Compound & Functional & Remark & Hole barrier from the lower sheet into the upper [eV] \\
\hline
bilayer with SnSe2 on top of BiTeI & r2SCAN+rVV10 with HSE06 band edges & this method failed a lab check: barrier for holes & 0.183 \\